With r2SCAN+rVV10, we obtain for Ba2ZnSi2S7 in No. 15 a ΔHf of -1.47 eV per atom.

With r2SCAN+rVV10 shifted to the HSE06 gap, we obtain for Si2HI in No. 4 a static index of refraction (electronic only) of 2.37, a clamped-ion dielectric permittivity ε(∞) of 5.63, an index of refraction n for 589 nm light of 2.57, a Δn (long-wavelength limit) of 0.051, a birefringence at 589 nm of 0.171 and a direct absorption onset at α = 1 μm⁻¹ of 2.32 eV.

With DFT (r2SCAN), we obtain for CrPd6Pt2 in P-1 a Cr 3d contribution to N(EF) in states per eV per Cr atom of 1.43, a Pd 4d contribution to N(EF) in states per eV per Pd atom of 1.27 and a Pt 5d contribution to N(EF) in states per eV per Pt atom of 1.47.

With hybrid DFT (HSE06), we obtain for BaPb(BO3)2 in No. 148 a theoretical smallest valence-to-conduction band separation at the same k-point of 4.08 eV, a theoretical band-gap energy (incl. SOC) of 3.56 eV and a theoretical minimum direct band gap with spin-orbit coupling of 4.11 eV.